First-principles data

According to DFT-PBE, Sr5Si3 [I4/mcm, no. 140] (biaxially strained by +1.5% in the (001) plane, cell otherwise fixed) has a total energy per atom referenced to zero strain of 3.837 meV per atom and a direction-averaged in-plane stress σ_ip (positive for tension) of 1.154 GPa.

According to DFT (r2SCAN), Cs2KInI6 [Fm-3m, no. 225] (+1.2% isotropic strain within the (001) plane) has a total energy per atom referenced to zero strain of 1.168 meV per atom and a direction-averaged in-plane stress σ_ip (positive for tension) of 0.335 GPa.

According to DFT-PBEsol, InGaO3 [Cm] (+0.75% uniaxial strain along [010]) has a total energy per atom referenced to zero strain of 0.315 meV per atom and a longitudinal stress in uniaxial tension (+) or compression (−) of 1.301 GPa.

At the EAM (force field) level, Fe2PtNi5 [Pmmm] (-2.4% biaxial strain in the (100) plane) shows a total energy per atom referenced to zero strain of 7.280 meV per atom and a direction-averaged in-plane stress σ_ip (positive for tension) of -4.620 GPa.

According to PET-OMat-S (machine-learned potential), beta-Ag2Te (biaxially strained by +4.5% in the (001) plane, cell otherwise fixed) has a total energy per atom referenced to zero strain of 27.58 meV per atom and a direction-averaged in-plane stress σ_ip (positive for tension) of 3.214 GPa.

At the PET-MAD-S 1.6 (machine-learned potential) level, ordered Hf0.5Zr0.5N [P-6m2, no. 187] (+1.5% isotropic strain within the (11-20) plane) shows a total energy per atom referenced to zero strain of 8.988 meV per atom and a direction-averaged in-plane stress σ_ip (positive for tension) of 7.993 GPa.

According to DFT-PBEsol, wolframite-type ScTaO4 (biaxially strained by -4.5% in the (001) plane, cell otherwise fixed) has a total energy per atom referenced to zero strain of 65.57 meV per atom and a direction-averaged in-plane stress σ_ip (positive for tension) of -21.55 GPa.

At the DFT (r2SCAN) level, Ba3SrNb2O9 [P63/mmc, no. 194] (-1.5% isotropic strain within the (0001) plane) shows a total energy per atom referenced to zero strain of 4.658 meV per atom and a direction-averaged in-plane stress σ_ip (positive for tension) of -2.798 GPa.

According to PET-OMat-S+D3(BJ) (machine-learned potential), BaSrHf2O6 [P4/mmm, no. 123] (+0.8% isotropic strain within the (110) plane) has a total energy per atom referenced to zero strain of 0.330 meV per atom and a direction-averaged in-plane stress σ_ip (positive for tension) of 2.462 GPa.

According to DFT-PBE, beta-Ge3N4 (+1.6% axial strain in the [0001] direction) has a total energy per atom referenced to zero strain of 3.468 meV per atom and a longitudinal stress in uniaxial tension (+) or compression (−) of 5.376 GPa.

According to DFT-PBE, Cd3S2Se [P3m1, no. 156] (biaxially strained by +1.5% in the (0001) plane, cell otherwise fixed) (remark: doubtful) has a total energy per atom referenced to zero strain of 3.858 meV per atom.

At the DFT (LDA) level, 2H-CrSe2 (-1% isotropic strain within the (0001) plane) shows a total energy per atom referenced to zero strain of 2.597 meV per atom and a direction-averaged in-plane stress σ_ip (positive for tension) of -2.354 GPa.

At the DFT-PBEsol level, CaMgSi [Pnma, no. 62] (-2.25% isotropic strain within the (001) plane) shows a total energy per atom referenced to zero strain of 8.682 meV per atom and a direction-averaged in-plane stress σ_ip (positive for tension) of -2.785 GPa.

At the PET-OMat-S+D3(BJ) (machine-learned potential) level, WMo3S6Se2 [Pm] (-0.5% uniaxial strain along [010]) shows a total energy per atom referenced to zero strain of 0.258 meV per atom and a longitudinal stress in uniaxial tension (+) or compression (−) of -0.945 GPa.

At the MACE-MPA-0 (machine-learned potential) level, InGaAlN3 [P3m1, no. 156] (+1.2% axial strain in the [0001] direction) shows a total energy per atom referenced to zero strain of 1.817 meV per atom and a longitudinal stress in uniaxial tension (+) or compression (−) of 3.805 GPa.

According to GFN1-xTB (tight binding), ordered Ge0.5Si2.5N4 [Pm, no. 6] (+1% isotropic strain within the (001) plane) has a total energy per atom referenced to zero strain of 2.311 meV per atom and a direction-averaged in-plane stress σ_ip (positive for tension) of 3.161 GPa.